r2SCAN on HSE06 geometries gives a manganese-on-tin substitution (Mn<sub>Sn</sub>) in rutile O<sub>2</sub>Sn (P4<sub>2</sub>/mnm) (charge +1, spin 2, about C2v symmetry, nucleus: Sn with 6 O at 2.02 to 2.25 Å, 3.94 Å from the atom with the most spin, mean of 2 alike) (remark: the isotropic part lacks core polarization) a ¹¹⁹Sn isotropic hyperfine parameter of 23.8 MHz and a ¹¹⁹Sn dipolar hyperfine coupling T (A∥ = a<sub>iso</sub> + 2T) of 0.86 MHz.